Q: What does HSE06 hybrid DFT give for a vanadium atom occupying a Ta lattice site in TaNb₂Rh₃ intermetallic (No. 123) (substituted fraction x = 1/4)?
A: The substitution energy is 0.25 eV.

Q: What does r2SCAN meta-GGA give for a Sn atom occupying a Cr lattice site in CrCo₂Ni₉ intermetallic (No. 123) (substituted fraction x = 1/4)?
A: The density of states within about 0.4 eV of the Fermi level is 1.080 states/eV per atom, the spin polarisation near the Fermi level is -47.40 %, the net spin moment of the cell is 44.79 μB and the largest spin moment on one atom is 2.779 μB.